DFT results

[HSE06 on r2SCAN+rVV10 geometries] antipolar orthorhombic (Pbca) ZrO2 with Ga on 6.25% of the cation sites and compensating vacancies on 1.56% of the O sites, clamped to the polar phase's (001) plane at +2% biaxial strain, in its own lowest orientation, one quasi-random Zr30Ga2O63 cell (remark: not checked against measurements): highest occupied level relative to that of the polar Pca2_1 film, aligned at the anions = -0.01 eV, conduction band edge relative to that of the polar Pca21 film, with levels aligned at the anions = 0.13 eV
[HSE06 on r2SCAN+rVV10 geometries] tetragonal HfO2:Ce (P42/nmc, Ce at 12.5% of cations), on a (111) polar-phase template at 0% epitaxial strain, in its own energetically favored orientation, one Hf28Ce4O64 quasirandom configuration (remark: not checked against measurements; the tetragonal cell is distorted, and is tetragonal only on average): highest occupied level relative to that of the polar Pca2_1 film, aligned at the anions = -0.04 eV, conduction band edge relative to that of the polar Pca21 film, with levels aligned at the anions = -0.10 eV
[HSE06 on r2SCAN+rVV10 geometries] P42/nmc-phase Hf0.5Zr0.5O2 whose cation sites are 3.12% Sr and whose O sites are 1.56% vacant, the vacancies compensating the dopant, on a (001) polar-phase template at -3% epitaxial strain, in its own energetically favored orientation, one Zr16Hf15SrO63 quasirandom configuration (remark: not checked against measurements): highest occupied level relative to that of the polar Pca2_1 film, aligned at the anions = 0.01 eV, conduction band edge relative to that of the polar Pca21 film, with levels aligned at the anions = 0.30 eV
[HSE06 on r2SCAN+rVV10 geometries] antipolar orthorhombic (Pbca) ZrO2 with uncompensated vacancies on 3.12% of the O sites, clamped to the polar phase's (001) plane at 0% biaxial strain, in its own lowest orientation, Zr32O62 cell (remark: not checked against measurements): highest occupied level relative to that of the polar Pca2_1 film, aligned at the anions = 0.14 eV, conduction band edge relative to that of the polar Pca21 film, with levels aligned at the anions = -0.16 eV
[HSE06 on r2SCAN+rVV10 geometries] Nd-doped antipolar orthorhombic Pbca ZrO2 with 6.25% Nd on the cation sites and 1.56% charge-compensating O vacancies on the O sites, on a (111) polar-phase template at 0% epitaxial strain, in its own energetically favored orientation, one Zr30Nd2O63 quasirandom configuration (remark: not checked against measurements; 4f levels left out): highest occupied level relative to that of the polar Pca2_1 film, aligned at the anions = -0.09 eV, conduction band edge relative to that of the polar Pca21 film, with levels aligned at the anions = 0.07 eV
[HSE06 on r2SCAN+rVV10 geometries] monoclinic (P21/c) Hf0.5Zr0.5O2 with Ti on 12.5% of the cation sites, clamped to the polar phase's (001) plane at 0% biaxial strain, in its own lowest orientation, one quasi-random Hf14Zr14Ti4O64 cell (remark: not checked against measurements): highest occupied level relative to that of the polar Pca2_1 film, aligned at the anions = -0.06 eV, conduction band edge relative to that of the polar Pca21 film, with levels aligned at the anions = 0.03 eV
[HSE06 on r2SCAN+rVV10 geometries] antipolar orthorhombic Pbca Hf0.5Zr0.5O2 with a tin cation fraction of 6.25%, on a (001) polar-phase template at 0% epitaxial strain, in its own energetically favored orientation, one Hf15Zr15Sn2O64 quasirandom configuration (remark: not checked against measurements): highest occupied level relative to that of the polar Pca2_1 film, aligned at the anions = -0.12 eV, conduction band edge relative to that of the polar Pca21 film, with levels aligned at the anions = -0.07 eV
[HSE06 on r2SCAN+rVV10 geometries] P21/c monoclinic phase of HfO2 with Mg dopants at 6.25% of cation sites and charge-neutralizing O vacancies at 3.12% of sites, on a (111) polar-phase template at 0% epitaxial strain, in its own energetically favored orientation, one Hf30Mg2O62 quasirandom configuration (remark: not checked against measurements; the monoclinic phase is strongly distorted): highest occupied level relative to that of the polar Pca2_1 film, aligned at the anions = -0.13 eV, conduction band edge relative to that of the polar Pca21 film, with levels aligned at the anions = 0.00 eV
[HSE06 on r2SCAN+rVV10 geometries] P42/nmc-phase Hf0.5Zr0.5O2 whose cation sites are 12.5% Ga and whose O sites are 3.12% vacant, the vacancies compensating the dopant, on a (001) polar-phase template at -2% epitaxial strain, in its own energetically favored orientation, one Hf14Zr14Ga4O62 quasirandom configuration (remark: not checked against measurements; the tetragonal cell is distorted, and is tetragonal only on average): highest occupied level relative to that of the polar Pca2_1 film, aligned at the anions = -0.02 eV, conduction band edge relative to that of the polar Pca21 film, with levels aligned at the anions = -0.08 eV
[HSE06 on r2SCAN+rVV10 geometries] HfO2 (polar orthorhombic, No. 29) doped with La and Ta on 6.25% and 6.25% of the cation sites respectively, on a (001) polar-phase template at -2% epitaxial strain, in its own energetically favored orientation, one Hf28La2Ta2O64 quasirandom configuration (remark: not checked against measurements): highest occupied level relative to that of the polar Pca2_1 film, aligned at the anions = -0.05 eV, conduction band edge relative to that of the polar Pca21 film, with levels aligned at the anions = -0.07 eV
[HSE06 on r2SCAN+rVV10 geometries] Hf0.5Zr0.5O2:Ce (Pca2₁, Ce on 12.5% of cation sites), on a (111) polar-phase template at -2% epitaxial strain, in its own energetically favored orientation, one Hf14Zr14Ce4O64 quasirandom configuration (remark: not checked against measurements): highest occupied level relative to that of the polar Pca2_1 film, aligned at the anions = 0.00 eV, conduction band edge relative to that of the polar Pca21 film, with levels aligned at the anions = 0.00 eV
[HSE06 on r2SCAN+rVV10 geometries] tetragonal P42/nmc Hf0.5Zr0.5O2, on a (011) polar-phase template at -2% epitaxial strain, in its own energetically favored orientation, one Hf16Zr16O64 quasirandom configuration (remark: not checked against measurements): highest occupied level relative to that of the polar Pca2_1 film, aligned at the anions = -0.15 eV, conduction band edge relative to that of the polar Pca21 film, with levels aligned at the anions = 0.02 eV